First-principles data

According to DFT-r2SCAN, trigonal La3LuO6 in P3m1, trigonal (+3.6% uniaxial strain along [0001]) has a theoretical smallest direct gap of 4.354 eV.
According to DFT-r2SCAN, rhombohedral Ca2LaNbO6 in R3, rhombohedral has a hole mass (harmonic mean over directions) of 3.073 m_e.